Simulation summary

Q: What does a mean-field microkinetic model on rev-vdW-DF2 (worse than guessing on published processes) give for a thermal ALD recipe for RuAl that doses RuF₅, Al(N(CH₃)₂)3 and H₂ in that order onto the Al-terminated RuAl(100) substrate (doses: 10 Pa for 2 s then 100 Pa for 10 s then 100 Pa for 10 s, with 5 s purges) (remark: this model missed its lab check; saturation is unsure, as dense layers rebuild the surface; no growth of RuAl, with solid AlF3 favoured; that may be false, as this functional puts deposition too far uphill; the co-reactant alone keeps depositing its own metal; not yet steady)?
A: The net Al GPC at 300 °C is -0.035 atoms/nm² and the net Ru GPC at 300 °C is 0.00 atoms/nm².